Formula	Symmetry	Functional	Result	measured
barium oxide	F-43m	r2SCANh	volume per atom 25.9 Å³/atom	-
ordered Ge0.625Si0.375O2	Cmmm	AFQMC on the volume (with the RPA's size correction)	AFQMC atomic volume 8.72 Å³/atom; AFQMC volume correction 0.0 %; AFQMC bulk modulus 264 GPa	-
Mg2AlNbO6	Pna2_1	r²SCAN	magnetic moment per atom 0.00 μB per atom	-
GeW2O7	C2/c	r2SCAN+U+rVV10	largest atomic magnetic moment 0.46 μ_B; saturation magnetisation μ_0M_s 0.00 T; E(lowest non-FM order) − E(FM) -3 meV per magnetic atom	-
calcium metavanadate	Cmcm	a learned potential, on a structure that the potential relaxed and DFT didn't	MLIP-relaxed volume (no DFT relaxation) 15.19 Å³/atom; formation energy from a machine-learning potential on its own relaxed structure without DFT relaxation -2.668 eV per atom; MLIP energy above competing phases (MLIP-relaxed structure, no DFT relaxation) 47 meV/atom	CaV2O6 (C2/m): formation enthalpy = -2335.5 kJ/mol (298 K)
Ca4HfSi4O14·5H2O	P1	r2SCAN+rVV10	ΔE_f -2.44 eV per atom	-
Mg11CoMo12O48	C2	r2SCAN+U	ΔE_f -2.26 eV per atom	-
Fe3Ir4Ga	P4/mmm	r²SCAN	ΔE_f -0.28 eV per atom	-